SiH2Br2(a) → SiHBr2(a) + H(a) on the Mo(110) facet by r2SCAN+rVV10//rev-vdW-DF2 (remark: the same calculation in rev-vdW-DF2 missed its lab check; it probably has a faster way to split; the saddle is mainly another motion than the bond's breaking; further bonds break past the saddle) -> forward activation barrier from the adsorbed reactant 0.17 eV, transition-state energy relative to the gas-phase reactant -2.86 eV